Simulation summary

Within r2SCAN on r2SCAN+rVV10 geometries, a surface Al atom (bonded to 3 O, and to C of the adsorbate; 0.4 Å above the adsorbate-free surface's top heavy atom) beside intact adsorbed GaEt3 on clean α-Al₂O₃(0001) (at a coverage of 0.73/nm²) (remark: at best metastable, as a reacted form is lower) is found to have a net Bader charge of the aluminum atom in the ground state of 2.45 e and a Bader charge of Al with the core hole (hole charge included) of 2.84 e.